OH-terminated amorphous InGaZnO4 (6.9 OH nm⁻²), reaction O-H* + Si2H6 → O-SiH3* + SiH4 (first ligand exchange), simulation cell of area 1.16 nm² | r2SCAN+rVV10 (remark: one patch of a glass that a learned potential made) | Hirshfeld charge on the reacting H atom in the transition state: 0.10 e | slab HOMO energy vs. vacuum after reaction (any gas-phase product removed): -5.91 eV | slab LUMO energy relative to vacuum after the reaction step (any gaseous product removed): -4.09 eV | μ_after − μ_before for the surface in this step (per cell, outward component, without any gaseous product): -0.07 e Å
SiO2(101) (α-cristobalite, 4.9 single silanols/nm²), reaction O-SiH2(NHtBu)* + N2O → O-SiH(NHtBu)(OH)* + N2 (oxidant's insertion; following O-H* + SiH2(NHtBu)2 → O-SiH2(NHtBu)* + tBuNH2; the grafted Si is bonded to one O of the surface), simulation cell of area 1.63 nm² | r2SCAN+rVV10 | Hirshfeld charge on the reacting H atom in the transition state: -0.03 e | Hirshfeld charge on the reacting N atom in the transition state: 0.14 e | Hirshfeld charge on the reacting O atom in the transition state: -0.14 e | slab HOMO energy vs. vacuum after reaction (any gas-phase product removed): -6.56 eV | slab LUMO energy relative to vacuum after the reaction step (any gaseous product removed): -1.22 eV